Computed values

Rb₂MnF₅ in Cmc2₁, orthorhombic by r2SCAN+U => calculated smallest valence-to-conduction band separation at the same k-point 1.78 eV
Cs₂Ag₃InSe₄ in P4₂/nnm, tetragonal by HSE06 => calculated smallest valence-to-conduction band separation at the same k-point 1.71 eV
La₂HfO₄Te in P4/mmm, tetragonal by PBE => volume per atom 17.7 Å³ per atom
Ba₂PdI₄ in P4/mmm, tetragonal by r2SCAN+rVV10 => volume per atom 39.5 Å³ per atom
CrThSe3 in Pnma by r2SCAN => volume per atom 23.9 Å³ per atom
PbLa₂CuO₆ in P2₁/c, monoclinic by a test of r2SCAN's magnetic order (no splitting calculated) => average altermagnetic spin splitting (HSE06) 0.000 eV
Rb3P in P63/m by HSE06 => calculated Eg 0.00 eV
CeIr2 in Fd-3m by r2SCAN => heat of formation -0.82 eV atom⁻¹